{"formula": "bare monoclinic HfO2(-111)", "case": "surface Hf atom (bonded to 6 O, and to O of the adsorbate; 1.3 Å below the adsorbate-free surface's top heavy atom) beside the adsorbed product of the step MoO2Cl2 → MoO2Cl* + Cl*, coverage 0.76 per nm²", "xc": "r2SCAN on r2SCAN+rVV10 geometries", "remark": "the product may have lower forms", "net Bader charge of the hafnium atom in the ground state [e]": 2.65, "Hf Bader charge (core-hole state, incl. hole charge) [e]": 2.79}